Calculated properties

At the r2SCAN meta-GGA level, CaMg2Cu (space group P4/nmm) shows a shortest Mg–Cu distance of 2.75 Å and a shortest Ca–Cu distance of 3.08 Å.